Simulation summary

| compound | space group | theory | result |
|---|---|---|---|
| LaAu₄Ge₂ | P4₂/mnm, no. 136 | r2SCAN meta-GGA | maximum ρλ over the transport axes 22.6 ×10⁻¹⁶ Ω m² |
| BaZn2Ge2 | P4/nmm | r2SCAN meta-GGA | maximum ρλ over the transport axes 65.5 ×10⁻¹⁶ Ω m² |
| CaYMg₂Au₄ | R3̄m, no. 166 | r2SCAN meta-GGA | maximum ρλ over the transport axes 11.3 ×10⁻¹⁶ Ω m² |
| Gd3BiRh4O14 | R-3m | r2SCAN meta-GGA | maximum ρλ over the transport axes 78.7 ×10⁻¹⁶ Ω m²; spin polarization of the current -7 % |
| LaAg₂Zn₄ | I4/mmm, no. 139 | r2SCAN meta-GGA | maximum ρλ over the transport axes 18.4 ×10⁻¹⁶ Ω m² |
| Y₄SnGeN | Cmcm, no. 63 | r2SCAN meta-GGA | maximum ρλ over the transport axes 33.9 ×10⁻¹⁶ Ω m²; spin polarization of the current 8 % |
| Mg2Fe3O8 | C2/m | r2SCAN+U | maximum ρλ over the transport axes 325 ×10⁻¹⁶ Ω m²; spin polarization of the current 100 % |
| V₆Cr₅Mn | Immm, no. 71 | r2SCAN meta-GGA | maximum ρλ over the transport axes 8.13 ×10⁻¹⁶ Ω m²; spin polarization of the current -30 % |